Calculated properties

Task: estimate the HSE06 ΔSCF on r²SCAN geometries result for a Ga atom (with a share of the trapped electrons; neighbours O at 1.89, 1.91 and 1.95 Å; nearest metal Ga at 2.47 Å; 4.14 Å from the defect) at interstitial H (charge -1; as a hydroxyl; nearest metals Ga at 2.5 Å, Ga at 2.7 Å, Ga at 3.1 Å, Ga at 3.3 Å and Ga at 3.3 Å) in a-GaZnO (Ga:Zn = 2:1) (remark: not checked against measurements; a learned potential made the glass; metals trap two of the electrons; includes a lasting rearrangement of the glass; without the cell's charged background, about 0.2 eV higher per unit of positive charge).
Answer: E_B(Ga 2p) − ⟨E_B(Ga 2p, defect-free film)⟩ -0.04 eV